Computed values

r2SCAN+rVV10 predicts that La₃P₂Te in P3̄m1 has a real part ε1 of the complex permittivity for 633 nm light of 9.3 and an imaginary part of the dielectric function at 633 nm of 2.5.

r²SCAN predicts that Ga₄Ti₃ in I4/mmm has a CIELAB lightness L* of 76, a CIELAB a* (+ red, − green) of -4, a CIELAB yellow-blue coordinate b* of 2 and a CIELAB chroma C* of 4.

r²SCAN predicts that CuMoTi₄ in P4/mmm has a molybdenum site moment of 0.08 Bohr magnetons and a copper site moment of 0.07 Bohr magnetons.

r²SCAN gives CrMnPd14 in P4/mmm a bare plasma frequency ωpl of 4.75 eV, a √⟨v_F²⟩ of 3.23 ×10⁵ m/s, a figure of merit ρ0λ of 8.78 ×10⁻¹⁶ Ω m², a minimum plasma frequency of 4.35 eV, a ħω_p (max) of 4.94 eV and a product of bulk resistivity and mean free path (ρ0λ) along the optimal axis of 8.26 ×10⁻¹⁶ Ω m².

HSE06 predicts that BaB₄O₆F₂ in P2₁/c has a calculated band gap Eg of 8.52 eV.

r2SCAN+U+rVV10 shifted to the HSE06 gap gives N₂H₈TiF₅ in Pnma a refractive index at 589 nm for light polarized along a of 1.52, a refractive index for 589 nm light polarised parallel to the b-axis of 1.48 and a refractive index along the c axis at 589 nm of 1.49.

r²SCAN gives Ru-99 Mossbauer data on Ru₄FeZr₅ in P4/mmm a mean isomer shift δ with respect to metallic ruthenium of -0.04 mm/s.

r²SCAN predicts that IrHf₃C in Cmcm has an absorption cross section per unit volume of a small sphere in water from 400 to 700 nm of 16 μm²/μm³ and an absorption cross section per unit volume of a small sphere in water from 700 to 1350 nm of 5.0 μm²/μm³.

r²SCAN predicts that SnAgTlS₃ in Pnma has an average volume per atom of 23.9 Å³/atom.

r2SCAN+U gives NiMn₃P₄O₁₆ in Pm (remark: metallic, and in good metals electrons carry most of the heat) a B/G of 1.17, a longitudinal wave speed cL of 6.13 km/s, a transverse acoustic velocity of 3.87 km/s, an average sound velocity of 4.26 km/s, a θ_Debye of 569 K and an amorphous limit of the lattice thermal conductivity of 1.6 W/(m K).

r²SCAN gives BiCo₂Zr₅ in I4/mcm a Vzz at the Co nucleus of -2.68 ×10²¹ V/m², an asymmetry parameter η of the Co EFG tensor of 0.87, a magnitude of the Co quadrupole coupling constant of 27.2 MHz, a highest Co NQR frequency of 5.35 MHz, a Vzz at the Bi nucleus of 13.4 ×10²¹ V/m² and an asymmetry parameter η of the Bi EFG tensor of 0.00.

r²SCAN predicts that NbCrMnTe₄ in Cm has a per-atom electron population of the occupied Mn(3d) states of 5.5, a Mn 3d-band center vs. EF (occupied states) of -3.63 eV, a per-atom electron population of the occupied Cr(3d) states of 4.9, a Cr 3d-band center vs. EF (occupied states) of -2.51 eV, a per-atom electron population of the occupied Nb(4d) states of 4.3 and a Nb 4d-band center vs. EF (occupied states) of -2.42 eV.

r²SCAN gives ZrHf₂Sc₃N₆ in C2/m an avg. Bader vol. (Sc) of 8.9 Å³, an avg. Bader vol. (Hf) of 10.8 Å³, an avg. Bader vol. (Zr) of 11.2 Å³ and an avg. Bader vol. (N) of 13.2 Å³.

r²SCAN predicts that AcRhH6 in R-3m has an average volume per atom of 10.1 Å³/atom.

r²SCAN gives NiCaGe₂ in Immm a reflectance trough wavelength of 460 nm and a reflectance R(λ_dip) of 42 %.

r2SCAN+rVV10 predicts that AuIrSr₆ in C2/m has a VLT (10 nm film) of 50 %, a spectral width of the indefinite-permittivity range of 0.00 eV and an average interband dielectric loss factor ε″ over the 800–2500 nm band of 25.

r²SCAN predicts that ZrPt12In3 in P4/mmm has a real part ε1 of the complex permittivity for 633 nm light of 6.4 and an imaginary part of the dielectric function at 633 nm of 39.

r²SCAN gives LaPt2Al9 in I41/amd a modulus of elasticity in shear of 55.9 GPa, a modulus of elasticity in tension of 144 GPa, a Poisson's ratio σ of 0.29, a crystal density of 6.26 g/cm^3, an incompressibility K of 111 GPa and an elastic anisotropy index Aᵁ of 0.31.

r²SCAN predicts that FrPaO3 in Pm-3m has an energy separation between the two highest valence bands of 0.00 eV.

r2SCAN+rVV10 gives ordered Cs₀.₅Li₀.₅LaS₂ in Cmcm an average volume per atom of 27.8 Å³/atom.

r²SCAN gives Ruddlesden-Popper ZrSr₂O₄ in I4/mmm a single-crystal elastic constant C11 of 262 GPa, a single-crystal elastic constant C12 of 48.7 GPa, a single-crystal elastic constant C13 of 74.5 GPa, a single-crystal elastic constant C33 of 240 GPa, a single-crystal elastic constant C44 of 63.4 GPa and a single-crystal elastic constant C66 of 57.1 GPa.

r²SCAN predicts that NaNbAs2O7 in P1 has a magnitude of the Nb quadrupole coupling constant of 56.2 MHz and a highest Nb NQR frequency of 9.07 MHz.

r2SCAN+rVV10 gives AgS₄ in C2/m an Ag 4d PDOS at EF (states/eV/Ag atom) of 0.11 and a S 3p PDOS at EF (states/eV/S atom) of 0.20.

r²SCAN predicts that CuSbSe in Pnma has a N(EF) of 0.022 per eV per atom.